rhombohedral Mg2AsI(11-20) slab [R3m], slab thickness = 4.4 Å by GGA-PBE -> nearest-neighbor distance averaged over all atoms 2.583 Å, film thickness measured between the outermost atomic centers 3.039 Å, minimum interatomic distance 2.488 Å
rhombohedral bismuth(10-11) slab, slab thickness = 15.1 Å by GGA-PBE -> nearest-neighbor distance averaged over all atoms 3.115 Å, film thickness measured between the outermost atomic centers 13.36 Å, minimum interatomic distance 3.112 Å
CrMoN2 [P63/mmc], (10-10) surface, 7.2 Å film by GGA-PBE (remark: doubtful) -> nearest-neighbor distance averaged over all atoms 2.027 Å, film thickness measured between the outermost atomic centers 6.233 Å, minimum interatomic distance 1.953 Å
WC-type tantalum carbide(11-20) slab, slab thickness = 9.1 Å by GGA-PBEsol -> nearest-neighbor distance averaged over all atoms 2.158 Å, film thickness measured between the outermost atomic centers 7.325 Å, minimum interatomic distance 2.031 Å
rock-salt lead sulfide(001) slab [Fm-3m], slab thickness = 14.6 Å by DFT-LDA -> nearest-neighbor distance averaged over all atoms 2.803 Å, film thickness measured between the outermost atomic centers 11.52 Å, minimum interatomic distance 2.769 Å
tetragonal CsRbFCl(110) slab [P4mm], slab thickness = 12.6 Å by GGA-PBE -> nearest-neighbor distance averaged over all atoms 2.861 Å, film thickness measured between the outermost atomic centers 9.875 Å, minimum interatomic distance 2.634 Å
tetragonal ordered Ta0.5Nb0.5C(110) slab [P4/mmm], slab thickness = 11.1 Å by GGA-PBEsol -> nearest-neighbor distance averaged over all atoms 2.167 Å, film thickness measured between the outermost atomic centers 9.046 Å, minimum interatomic distance 2.089 Å
tetragonal ordered Sn0.6Ge0.4(100) slab [P4/mbm], slab thickness = 4.0 Å by GGA-PBE -> nearest-neighbor distance averaged over all atoms 2.962 Å, film thickness measured between the outermost atomic centers 2.465 Å, minimum interatomic distance 2.859 Å
HfSn3Se6S2, sheet by GGA-PBEsol -> nearest-neighbor distance averaged over all atoms 2.637 Å, thickness excluding van der Waals radii 3.225 Å, lattice parameter a 7.514 Å, unit-cell parameter b 12.98 Å, average nearest-neighbor distance around Se (CN = 3) 2.696 Å, average nearest-neighbor distance around S (CN = 3) 2.590 Å
Cd5S4Se [R3m], (11-20) surface, 6.3 Å film by GGA-PBE -> nearest-neighbor distance averaged over all atoms 2.524 Å, film thickness measured between the outermost atomic centers 4.789 Å, minimum interatomic distance 2.485 Å
monoclinic Mg2ZnSi2(001) slab [P2/c], slab thickness = 10.0 Å by GGA-PBEsol -> nearest-neighbor distance averaged over all atoms 2.565 Å, film thickness measured between the outermost atomic centers 9.058 Å, minimum interatomic distance 2.394 Å
clinocervantite (antimony tetroxide), (001) slab, slab thickness = 9.1 Å by r²SCAN -> nearest-neighbor distance averaged over all atoms 2.000 Å, film thickness measured between the outermost atomic centers 8.202 Å, minimum interatomic distance 1.949 Å
monoclinic ZnPS3 [C2/m], 2D slab, 1-layer by PBE+D3(BJ) -> nearest-neighbor distance averaged over all atoms 2.145 Å, thickness excluding van der Waals radii 3.226 Å, lattice parameter a 5.934 Å
orthorhombic HfWO4(010) slab [Pmmm], slab thickness = 10.3 Å by GGA-PBEsol -> nearest-neighbor distance averaged over all atoms 1.972 Å, film thickness measured between the outermost atomic centers 9.234 Å, minimum interatomic distance 1.884 Å
NiTi martensite(010) slab, slab thickness = 11.9 Å by GGA-PBEsol -> nearest-neighbor distance averaged over all atoms 2.441 Å, film thickness measured between the outermost atomic centers 9.813 Å, minimum interatomic distance 2.405 Å
tetragonal CaCdF4(101) slab [P4/mmm], slab thickness = 6.4 Å by GGA-PBE -> nearest-neighbor distance averaged over all atoms 2.346 Å, film thickness measured between the outermost atomic centers 4.783 Å, minimum interatomic distance 2.327 Å
HfGe2 [Cmcm], (001) surface, 9.4 Å film by r²SCAN -> nearest-neighbor distance averaged over all atoms 2.631 Å, film thickness measured between the outermost atomic centers 7.770 Å, minimum interatomic distance 2.502 Å
monoclinic TaWSe4 [C2/m], 2D slab, 2 layers thick by PBE+D3(BJ) -> nearest-neighbor distance averaged over all atoms 2.553 Å, thickness excluding van der Waals radii 9.751 Å, average layer spacing d_avg 6.324 Å
tetragonal ordered Al0.5Ga0.5N(100) slab [P-4m2], slab thickness = 11.0 Å by r²SCAN -> nearest-neighbor distance averaged over all atoms 1.876 Å, film thickness measured between the outermost atomic centers 9.455 Å, minimum interatomic distance 1.784 Å
rhombohedral ordered Ga0.5Al0.5As(11-20) slab [R3m], slab thickness = 6.0 Å by r²SCAN -> nearest-neighbor distance averaged over all atoms 2.438 Å, film thickness measured between the outermost atomic centers 4.479 Å, minimum interatomic distance 2.418 Å
monoclinic niobium dioxide(001) slab [C2/m], slab thickness = 12.6 Å by GGA-PBEsol -> nearest-neighbor distance averaged over all atoms 1.917 Å, film thickness measured between the outermost atomic centers 10.68 Å, minimum interatomic distance 1.781 Å
Y2ScInN4 [P4mm], (110) surface, 7.1 Å film by GGA-PBEsol -> nearest-neighbor distance averaged over all atoms 2.262 Å, film thickness measured between the outermost atomic centers 4.804 Å, minimum interatomic distance 2.150 Å
B2 AgSc [Pm-3m], (110) surface, 14.4 Å film by GGA-PBEsol -> nearest-neighbor distance averaged over all atoms 2.855 Å, film thickness measured between the outermost atomic centers 12.01 Å, minimum interatomic distance 2.811 Å
monoclinic BaGa2As2(010) slab [P21/c], slab thickness = 10.1 Å by GGA-PBE -> nearest-neighbor distance averaged over all atoms 2.619 Å, film thickness measured between the outermost atomic centers 8.499 Å, minimum interatomic distance 2.327 Å